## Sn11Hg4Au4Co10Nb11 (Amm2)
r2SCAN+rVV10 results
heat of formation: -0.20 eV per atom